Computed values

HISS run on In dangling bond (backed by two As and one O) with added OH near the interface of Al2O3 on In-terminated InAs(001), within InAs at 0.5 Å from interface 2, formed by Al₂O₃ and the lower InAs(001) surface ending in a cation plane (remark: one site in one model; a nearby site is lower; a lower state of another sort isn't counted; the site was built around H, so may be tight; a lower structure may be missing; the passivant also bonds to other atoms; not checked against measurements) finished: binding energy relative to the gas-phase OH radical (positive when bound), Fermi energy at the VBM of InAs = 3.05 eV, passivation energy relative to a free OH radical (positive for binding), mid-gap Fermi level in InAs = 3.32 eV, binding energy (positive if bound) relative to a free OH radical, Fermi level at the CBM of InAs = 3.60 eV
r²SCAN run on Ge dangling bond (backed by three Si) with added OH near the interface of SiO2 on relaxed Si0.75Ge0.25(001), Si₀.₇₅Ge₀.₂₅ side of interface 2, d = 0.6 Å (remark: one site in one model; the site was built around H, so may be tight; a lower structure may be missing; not checked against measurements) finished: E_b (positive if bound) relative to an isolated OH radical at fixed charge 0 = 3.75 eV, binding energy relative to the gas-phase OH radical (positive when bound), Fermi energy at the VBM of Si₀.₇₅Ge₀.₂₅ = 3.75 eV, passivation energy relative to a free OH radical (positive for binding), mid-gap Fermi level in Si₀.₇₅Ge₀.₂₅ = 3.48 eV, binding energy (positive if bound) relative to a free OH radical, Fermi level at the CBM of Si₀.₇₅Ge₀.₂₅ = 3.15 eV